r2SCAN meta-GGA run on Sr3Pd4Al7 (C2/m) finished: strontium 4d density of states at the Fermi energy per eV per strontium atom = 0.48, palladium 4d density of states at the Fermi energy per eV per palladium atom = 0.18, aluminum 3p density of states at the Fermi energy per eV per aluminum atom = 0.40
r2SCAN meta-GGA run on Na2OsCdH6 (P-3m1) finished: Os 5d electron count per atom (filled states) = 7.6, occupied Os 5d band centre relative to the VBM = -1.49 eV, Cd 4d electron count per atom (filled states) = 10, occupied Cd 4d band centre relative to the VBM = -8.12 eV, H 1s electron count per atom (filled states) = 1.3, occupied H 1s band centre relative to the VBM = -3.55 eV